First-principles data

compound  symmetry  system  functional  remark  log10 of the vacancy concentration per host atom required to trap 50% of the B at 100 °C  log10 of the vacancy concentration per host atom required to trap 50% of the B at 400 °C  log10 of the vacancy concentration per host atom required to trap 50% of the B at 800 °C
trigonal Ta₂N  P3̄1m, no. 162  V_N–B complex, energetically most favorable N site  DFT (r2SCAN)  not checked against measurements; the lowest interstitial has a host atom off its site, which may take a high barrier to reach; in the undisturbed crystal it would dissolve less, bind to vacancies more strongly and perhaps move faster  -29.5  -16.2  -10.1
orthorhombic TiSi₂  Cmcm, no. 63  V_Ti–B complex  DFT (r2SCAN)  not checked against measurements  -12.0  -7.3  -5.2
orthorhombic ZrSi₂  Cmcm, no. 63  V_Zr–B complex  PBEsol on rescaled r2SCAN geometries  not checked against measurements  -22.0  -12.7  -8.3
cubic NbC  Fm3̄m, no. 225  V_C–B complex  RPBE on rescaled r2SCAN geometries  not checked against measurements  -39.9  -21.9  -13.6